With PBEsol, we obtain for a free-standing 2D crystal of ordered PbS$_{0.5}$Se$_{0.5}$ (uniaxially strained by +4% along a shortest lattice vector, transverse dimensions unchanged) a mean distance to the nearest neighbour of 2.710 Å, a height between the outermost atoms of 2.760 Å, a shortest distance from Se to its first shell of neighbours of 2.765 Å and a longest distance from Se to its first shell of neighbours of 3.104 Å.

Calculations on Y2Sc3N5 (C2/m) with PBE yield an energy of formation of -1.78 eV/atom.